Computed values

## dangling bond on an As atom bonded to one Al, one Ga and one In, near the interface of Al2O3 with As-terminated In0.5Ga0.5As(001), 1.0 Å into the In0.5Ga0.5As from interface 2, the lower As-terminated (001) face of In0.5Ga0.5As against Al2O3, total charge 0, reaction: As-H + HCl → As-Cl + H2
RPBE results
remark: one path at one site in one model; an end point may not be fully relaxed; not checked against measurements
initial-state energy E_IS referenced to the isolated neutral passivated dangling bond and HCl(g): 2.21 eV
E(separated products) − E(separated reactants): 0.62 eV